| crystal | symmetry | case | functional | result | experiment |
|---|---|---|---|---|---|
| Al₃GaInP₅ | R3m | - | LDA | calculated min. direct gap 1.254 eV | - |
| AlHfInNb | P4mm | - | LDA | calculated VBM–CBM gap 0.00 eV | - |
| ZnAl2O4 spinel | Fd-3m | - | r2SCAN | static dielectric constant ε_0 8.6 | static permittivity 8.5 (ceramic, at 12.3 GHz) |
| Sr3Ca3SnS8 | R-3m | -3% uniaxial strain along [11-20] | PBEsol | volume per atom 25.2 A^3/atom | - |
| MgOSc₂ | R3m | - | r2SCAN | lowest zone-centre optic mode frequency (negative when imaginary) 114.0 cm⁻¹ | - |
| BAl2As3 | P3m1 | - | SCAN0 | calculated min. direct gap 1.959 eV | - |
| AlB₂Ga₂P₅ | Cm | - | r2SCAN | lowest zone-centre optic mode frequency (negative when imaginary) 97.11 cm⁻¹ | - |
| Ta3Rh | Pm-3n | - | PBEsol | mean density of states in a window of roughly ±0.2 eV centred on E_F 0.507 states/eV per atom | - |
| SSr₃Te₂ | I4/mmm | - | PET-OMat-S (machine-learned potential) | second-order elastic constant C44 16.95 GPa; isotropic Poisson ratio (VRH) 0.236; polycrystalline longitudinal elastic wave velocity v_l 3.872 km/s; polycrystalline transverse sound velocity 2.276 km/s; Debye temperature (elastic) 230.2 K | - |
| SSnY₂ | R-3m | - | LDA | bulk modulus 86 GPa | - |
| AlCuTi₂ | P4/mmm | - | PBEsol | mean density of states in a window of roughly ±0.2 eV centred on E_F 1.146 states/eV per atom; mean carrier speed at the Fermi energy 3.040 10⁵ m/s; Drude ħω_p (rms average over x, y and z) 4.912 eV; bare in-plane plasma frequency ω_p,ab 5.495 eV; intraband plasma energy for polarisation parallel to the c axis 3.462 eV; mean ρ_0 × λ over crystal directions 7.571 10⁻¹⁶ Ω m² | - |
| In₂OTi₆ | P-3m1 | - | PBEsol | volume per atom 15.7 A^3/atom | - |
| Ag₂FrRbTe₂ | P-3m1 | shear strain of +3.38% between the [11-20] and [1-100] directions | HISS | calculated min. direct gap 1.445 eV; total energy per atom referenced to zero strain 2.381 meV atom⁻¹; σ_shear 0.611 GPa | - |
| Cd₂O₆SbY | R3 | - | SevenNet-0 (machine-learned potential) | volume per atom 13.7 A^3/atom | - |
| Al₂La₂SSe₃ | Pm | - | r2SCAN | formation energy from the elements -1.55 eV/atom | - |
| C₂Nb₄SSn | P-6m2 | - | TM | volume per atom 14.6 A^3/atom | - |